Calculated properties

Ir(Me-amd)(CO)2(g) + OH(g) → Ir(CH3NC(CH3)NCH2)(CO)2(g) + H2O(g), Me-amd: N,N'-dimethylacetamidinate by ωB97X-D3(BJ) -> reaction entropy at 298 K and 1 bar -9.1 J/(mol K), zero-point contribution to the reaction enthalpy 1.6 kJ/mol
gas-phase protolysis WH2Cp2 + HBr → WH2CpBr + CpH by ωB97X-D3(BJ) -> reaction entropy at 298 K and 1 bar 55.4 J/(mol K), zero-point contribution to the reaction enthalpy 4.2 kJ/mol